Computed values

Task: estimate the HSE result for a (110)-oriented surface of AuMg₄Pd₅ (space group P4/mmm) (4.5 Å film) (remark: doubtful).
Answer: DOS near E_F (about ±0.2 eV) 0.234 states/eV per atom

Q: What does GGA-PBEsol give for a (112̄0)-oriented surface of Al₃CoNiRh (space group P3m1) (8.2 Å film)?
A: The DOS near E_F (about ±0.2 eV) is 0.438 states/eV per atom and the largest local spin magnetic moment μ_spin is 0.000 Bohr magnetons.

Q: What does HSE give for a (001)-oriented surface of In₂Zn₄Zr₃ (space group C2/m) (14.7 Å film)?
A: The DOS near E_F (about ±0.2 eV) is 0.334 states/eV per atom.

Task: estimate the DFT-LDA result for a (110)-oriented surface of L21 AlNi₂V (10.1 Å film).
Answer: DOS near E_F (about ±0.2 eV) 1.012 states/eV per atom

Q: What does r²SCAN give for BMg (space group R3̄m)?
A: The DOS near E_F (about ±0.2 eV) is 0.216 states/eV per atom and the mean Fermi velocity ⟨v_F⟩ is 7.310 10⁵ m/s.

Q: What does GGA-PBEsol give for Ga₃Ge₂PtSc₂Y (space group Amm2)?
A: The DOS near E_F (about ±0.2 eV) is 0.464 states/eV per atom, the G_VRH is 46.10 GPa, the Young's modulus (Voigt–Reuss–Hill average) is 119.9 GPa, the ν_H is 0.301, the longitudinal sound speed in the polycrystalline material is 4.636 km/s and the isotropic aggregate V_S is 2.475 km/s.

Q: What does DFT-LDA give for a (0001)-oriented surface of Fe₃Ni (space group R3̄m) (4.0 Å film)?
A: The DOS near E_F (about ±0.2 eV) is 1.079 states/eV per atom, the DOS spin polarization near E_F is -67.67 % and the largest local spin magnetic moment μ_spin is 3.021 Bohr magnetons.

Task: estimate the r²SCAN+rVV10 result for the (110) surface of MgYNiCu (space group F-43m) (6.9 Å film).
Answer: DOS near E_F (about ±0.2 eV) 0.677 states/eV per atom